corundum (alumina), C-on-O substitution complexed with a C-on-Al substitution, charge 0, spin 1/2, about C1 symmetry, nucleus: Al with 5 O at 1.84 to 2.00 Å and 1 C at 2.06 Å, 2.06 Å from the atom with the most spin by DD-PBE0 on HSE06 geometries → ²⁷Al nuclear quadrupole coupling constant (NQCC) -2.75 MHz, Voronoi atomic spin population ρ 0.047 electrons
wurtzite aluminum nitride [P6_3mc], Sb-on-N substitution, charge +2, spin 1, about Cs symmetry, nucleus: Al with 4 N at 1.84 to 1.95 Å and 1 Al at 2.58 Å, 4.68 Å from the atom with the most spin, mean of 2 alike by DD-PBE0 on HSE06 geometries (remark: the sign means little, as η is near 1) → ²⁷Al nuclear quadrupole coupling constant (NQCC) -8.79 MHz